{"formula": "W5Ni4", "sg": "I4/mmm", "xc": "vdW-DF3-opt1", "D(E) averaged from about 0.2 eV below to about 0.2 eV above E_F [states/eV per atom]": 0.767}